compound & symmetry & system & functional & remark & net spin moment [Bohr magnetons per atom] \\
\hline
MnFe$_{2}$Ni$_{3}$ & Amm2 & - & HISS & - & 1.96 \\
FeCo4Ni7 & P-1 & (001) surface, 6.0 Å film & r2SCAN & - & 1.30 \\
Nd$_{2}$Ni$_{2}$Al & Immm & - & HSE06 & - & 1.20 \\
FePt$_{4}$Pd & - & slab cut parallel to the (101) plane, about 11 Å thick, with Co for the outermost Pt & PBEsol & - & 1.03 \\
Rh$_{5}$Co & P$\bar{3}$m1 & (10$\bar{1}$0) facet, 6.9 Å film & r2SCAN+rVV10 & doubtful & 0.47 \\
UCuGa & P6$_{3}$/mmc & - & r2SCAN & - & 0.96 \\
RuIr4Co3 & P4/mmm & (110) surface, 3.7 Å film & vdW-DF-cx & - & 0.77 \\
Rh$_{3}$Co$_{7}$ & Amm2 & (110) facet, 7.8 Å film & HSE06 & - & 1.68 \\